With DFT-PBEsol, we obtain for the tetragonal Ru-Pt-Ni-Al compound RuPt2Ni2Al5(110) surface (space group P4mm) (6.4 Å thin film) a calculated band gap of 0.00 eV.
With DFT-HSE06, we obtain for Fe_Co in cubic Ta-Mn-Co-Ga compound TaMnCoGa (space group F-43m) (substitution level 1/8) (remark: doubtful: it includes the strain energy of another functional's geometry) a substitution energy of 1.35 eV.
Calculations on Pb_Al in tetragonal Sr-Sc-Pd-Al compound SrScPd2Al (space group I-4m2) (substitution level 1/5) with DFT-r2SCAN yield a unit-cell parameter a of 4.314 angstrom, a lattice parameter c of 11.89 angstrom, an average distance from the dopant site to its 4 nearest neighbors of 2.868 angstrom and a ΔV_atom/V_atom of 1.720 %.
Calculations on monoclinic silver tin selenide (Ag5SnSe6) (space group C2/m) with DFT-r2SCAN yield a mean density of states in a window of roughly ±0.4 eV centred on E_F of 0.402 states/eV per atom.
With DFT-r2SCAN, we obtain for monoclinic potassium silver gold arsenide (K3Ag2AuAs2) (space group C2/m) a transverse sound velocity v_t of the polycrystalline aggregate of 1.520 km s⁻¹ and an elastic-constant Debye temperature T_D of 167.6 K.
With r2SCAN+SOC, we obtain for orthorhombic zirconium titanium tantalum nitride (Zr3Ti3Ta2N2) (space group Fmmm) (remark: doubtful: the cell and its end members may not have kept one structure) a ΔH_mix relative to Ti3TaN (Pm-3m) and Zr3TaN (Pm-3m) of 23.82 meV/atom.
Calculations on the hexagonal Ti4InGeC2(11-20) surface (space group P-6m2) (6.2 Å thin film) with HISS (remark: doubtful: it includes the strain energy of another functional's geometry) yield a surface energy γ of 2.48 J m⁻².
Calculations on V_W⁰ (next to 4 Mo and 4 W) in rhombohedral W-Mo compound W5Mo2 (space group R-3m) (28-atom simulation cell, W-rich chemical potentials) with DFT-HSE06 (remark: doubtful: it includes the strain energy of another functional's geometry) yield a formation energy of 4.05 eV.
With DFT-HSE06, we obtain for a neutral Hf vacancy (site 1 of 3) in Hf5Te8 (space group C2/m) (26-atom cell, Hf-rich) (remark: doubtful: it includes the strain energy of another functional's geometry) a formation energy of 0.21 eV.
Calculations on Bi_Hf (next to 6 Se) in a sheet of Hf3Zr2S4Se6 (substitution level 1/6) with DFT-r2SCAN (remark: doubtful: the moment doesn't fit the electron count, so bands are partly filled on this k-mesh) yield a cell spin magnetic moment of 0.667 Bohr magnetons and a largest local magnetic moment (spin contribution) of 0.108 Bohr magnetons.
With SG4, we obtain for orthorhombic barium gold tin antimonide (Ba2Au4Sn3Sb) (space group C222) a mean density of states in a window of roughly ±0.4 eV centred on E_F of 0.450 states/eV per atom.
With DFT-PBEsol, we obtain for V_Zn⁰ (site 2 of 3) in tetragonal La-Pd-Zn-Al compound La2Pd3Zn4Al (space group P-4m2) (30 atoms per supercell, pure elements as reference) a formation energy of 1.19 eV.
With HSE03, we obtain for V_S⁰ (site 3 of 5) in trigonal Ti2Mo2S5Te3 (space group P3m1) (periodic cell with 36 atoms) a mean density of states in a window of roughly ±0.4 eV centred on E_F of 0.217 states/eV per atom.
Calculations on V_Ir⁰ (site 1 of 3) in orthorhombic lanthanum iridium boride (La2Ir5B4) (space group Fmmm) (periodic cell with 33 atoms) with optB86b-vdW yield a mean density of states in a window of roughly ±0.4 eV centred on E_F of 0.280 states/eV per atom.
With PET-OMat-S (machine-learned potential), we obtain for monoclinic Y-Co-In-Ga compound Y4Co2In3Ga (space group Cm) a volume per atom of 22.9 Å3/atom.
With MACE-MPA-0 (machine-learned potential), we obtain for monoclinic Hg8Se3STe4 (space group C2) a transverse sound velocity v_t of the polycrystalline aggregate of 1.358 km s⁻¹ and an elastic-constant Debye temperature T_D of 140.7 K.
With DFT-PBEsol, we obtain for monoclinic In-Au-Bi compound InAu2Bi (space group Cm) a calculated band gap of 0.00 eV.
With HISS+SOC, we obtain for the (100) surface plane of tetragonal barium zinc aluminum germanide (BaZn2AlGe) (space group I4mm) (6.7 Å thin film) a calculated band gap of 0.00 eV.
Calculations on Mo_Hf (next to 3 C and 3 N) in trigonal Hf2ZrC2N (space group P3m1) (substitution level 1/8) with DFT-PBEsol yield a substitution energy of 2.78 eV.
Calculations on the (001) surface plane of tetragonal hafnium tantalum niobium carbide (Hf2Ta2NbC5) (space group I4/mmm) (11.2 Å thin film) with HISS (remark: doubtful) yield a WF of 3.39 eV.
Calculations on monoclinic Ag2FeSnSe2S2 (space group Pc) with PET-OMat-S (machine-learned potential) (remark: not the ground state) yield a ΔE_f of -0.23 eV atom⁻¹.
Calculations on Bi_Sn in hexagonal Pt-Cu-Zn-Sn compound PtCuZn3Sn2 (space group P63/mmc) (substitution level 1/12) with DFT-PBEsol yield a substitution energy of 0.68 eV.
Calculations on the (100) surface of SrTe3 (space group P-421m) (15.5 Å film) with DFT (LDA) yield an ionization energy of 5.20 eV.
Calculations on the orthorhombic Mn-Fe-Co compound Mn6FeCo5(001) surface (space group Immm) (17.8 Å thin film) with vdW-DF-C09 yield a WF of 4.66 eV.